Pt2GeSi (Pm) (using the Ni2GeSi cell parameters) was studied in PBE, where its density of states within about 0.4 eV of the Fermi level equals 0.129 states/eV per atom.
VPt3Se8 (P-3m1) was studied in optB86b-vdW, where its density of states within about 0.4 eV of the Fermi level equals 0.388 states/eV per atom, its spin polarisation near the Fermi level equals 41.44 % and its largest spin moment on one atom equals 1.609 μB.
ZrHf5N6 (P-6m2) (pressurized to 4 GPa) was studied in AM05, where its density of states within about 0.4 eV of the Fermi level equals 0.238 states/eV per atom.
Within PBE, Ni3CoSi8 (C2/m) is found to have a density of states within about 0.4 eV of the Fermi level of 0.217 states/eV per atom.